We ran r2SCAN ΔSCF on an O atom (neighbours Zn at 1.94 Å (which has 4 O), Zn at 1.99 Å (4 O), Zn at 2.00 Å (4 O), Zn at 2.00 Å (4 O)) in amorphous oxide of Ga and Zn in the atomic ratio 1:2 (defect-free, quenched sample 2) (remark: not checked against measurements; a learned potential made the glass) and found that its O 1s core-level shift (CLS) from the mean O binding energy in the pristine film is -0.01 eV.

When a C_Si center in beta-Si3N4 (charge +1, spin 1/2, about Cs symmetry, nucleus: Si with 4 N at 1.73 to 1.75 Å, 3.35 Å from the atom with the most spin, mean of 2 alike) is calculated with HSE06 hybrid DFT (remark: the isotropic part lacks core polarization), the smallest-magnitude principal value of the ²⁹Si hyperfine tensor is 1.52 MHz, the ²⁹Si principal hyperfine coupling constant (intermediate in magnitude) is 3.24 MHz and the ²⁹Si principal hyperfine coupling constant of largest magnitude is 3.37 MHz.

When an O atom (bonded to 3 Ga; 2.78 Å from the defect) (the lower in coupling of 2 such) at an O vacancy holding one H (charge +1; as H on metal; the missing O was bonded to 2 Ga and 1 Zn; nearest metals Ga at 1.9 Å, Ga at 2.0 Å, Ga at 3.2 Å, Ga at 3.3 Å and Zn at 3.5 Å) in amorphous oxide of Ga and Zn in the atomic ratio 5:1 is calculated with r2SCAN meta-GGA (remark: such values missed their lab check; a learned potential made the glass), the ¹⁷O C_Q is 3.61 MHz and the EFG tensor asymmetry is 0.79.

When the reaction Et2S → C4H9S* + H* (by C-H scission; Et2S = diethyl sulfide) on bare Cu(111) surface (0.88 nm² cell) is calculated with optB88-vdW//r2SCAN+rVV10 (remark: r2SCAN+rVV10 missed its lab check on barriers), the energy barrier with respect to the adsorbed state is 1.53 eV and the energy of the transition state with respect to the separated reactants is 0.55 eV.

When SiH3F adsorbed on Mo/Si-terminated tetragonal MoSi2(110) is calculated with rev-vdW-DF2, the shortest Si-Si bond length at the adsorbate/surface interface is 2.46 Å, the shortest Si–Mo bond length between adsorbate and surface is 2.83 Å, the shortest H–Mo bond length between adsorbate and surface is 1.82 Å, the adsorbate F–Si bond length is 1.63 Å and the longest Si-H bond length in the adsorbate is 1.86 Å.

We ran ωB97M-V/SMD//B3LYP-D4 on the reaction in which the F⁻ anion in water splits the Si–N bond of Si(OH)-NH at one vertex of a Si4(NH)6 cage mimicking silicon nitride (all other vertices bearing H) (3 further explicit waters, etchant at 1 mol/L, associative path) (remark: this method missed its lab check; ωB97M-V's Si-N barriers are far below those from measured etch rates) and found that its Gibbs free energy barrier at 25 °C (largest rise from the reactants or any preceding minimum) is 51.8 kJ/mol, its log10 of the per-bond transition state theory rate in s⁻¹ at 25 °C in 1 M etchant is 3.7 and its log_10 of the per-bond second-order Eyring rate constant (M⁻¹ s⁻¹) at 25 °C in the dilute limit is 3.7.

When Sc-doped polar orthorhombic Hf0.5Zr0.5O2 (Pca2₁) with Sc on 6.25% of cation sites and charge-compensating vacancies on 1.56% of O sites ((001) film at 0% biaxial strain, one quasi-random Hf15Zr15Sc2O63 cell, single domain, axis 1 the long one and 3 along the polarization as counted from fluorite) is calculated with DFT-LDA (remark: not checked against measurements), the elastic tensor component C44 is 84 GPa, the elastic tensor component C55 is 90 GPa and the elastic tensor component C66 is 125 GPa.

We ran LAK + Boltzmann transport with a constant mean free path on SrAu3Al2 (Pnma, #62) (r2SCAN structure, axes b < c < a) (remark: not checked against measurements) and found that its orbital contribution to the transverse MR ratio (3-axis avg., B·λ = 100 T·nm) is 5.8 %, its orbital contribution to the transverse MR ratio (3-axis avg., B·λ = 1000 T·nm) is 100 %, its orbital LMR at B × MFP = 100 T nm (mean of three axes) is 2.9 % and its orbital LMR at B × MFP = 1000 T nm (mean of three axes) is 44 %.

We ran r2SCAN meta-GGA on a Ga atom (bonded to 5 O; 2.70 Å from the defect) at interstitial H (charge +1; as a hydroxyl; nearest metals In at 2.7 Å, Ga at 2.7 Å, In at 2.7 Å, In at 2.8 Å and In at 2.9 Å) in In-Ga-Zn oxide (amorphous, 4:1:1 metal atomic ratio) (remark: such values missed their lab check; a learned potential made the glass) and found that its ⁷¹Ga quadrupole coupling constant (C_Q) is -15.6 MHz and its EFG tensor asymmetry is 0.63.

We ran ωB97M-V//ωB97X-D3(BJ) on the gas-phase dissociative ionization e⁻ + GeMe3(NMe2) → GeMe3⁺ + NMe2 + 2 e⁻ (remark: not checked against measurements) and found that its thermodynamic threshold (T = 0 K) is 9.47 eV.

We ran optB88-vdW//r2SCAN+rVV10 on the reaction Ru(dmbd)(CO)3 → Ru(dmbd)(CO)2* + CO (Ru(dmbd)(CO)3 = tricarbonyl(2,3-dimethylbutadiene)ruthenium) on a-Ta2O5 with an OH site density of 4.7 sites/nm² (1.27 nm² cell) (remark: r2SCAN+rVV10 missed its lab check on barriers; one patch of a glass that a learned potential made; other bonds change too; the slab has a lower form) and found that its energy barrier with respect to the adsorbed state is 1.68 eV and its energy of the transition state with respect to the separated reactants is 0.36 eV.

When an In atom (bonded to 6 O; 2.90 Å from the defect) (the lower in shift of 2 such) at interstitial H (charge -1; as a hydroxyl; nearest metals In at 2.9 Å, In at 2.9 Å, In at 2.9 Å, In at 3.0 Å and In at 3.0 Å) in amorphous In2O3 is calculated with r2SCAN meta-GGA (remark: not checked against measurements; a learned potential made the glass; it may ionize in a larger cell; metals trap two of the electrons, and in HSE06 such forms are almost never as stable as charge +1; includes a lasting rearrangement of the glass; without the cell's charged background, about 0.2 eV higher per unit of positive charge; with the core hole its sign may differ), the initial-state In 1s core-level binding energy shift relative to the In average in the defect-free film is 0.02 eV and the initial-state contribution to the In 1s binding energy shift, referenced to the same atom with no defect present is 0.13 eV.